formula & space group & case & method & RPA energy of atop CO relative to its most stable non-atop site [eV] \\
\hline
LaPt3Ga2 & P6/mmm & (10-11) surface & the study of adsorption in the RPA (on RPBE's orbitals and structures) & 0.01 \\